Simulation summary

Calculations on Ga₅Ir₄Ru (P4/mmm) with r²SCAN yield a volume of 13.7 Å³/atom.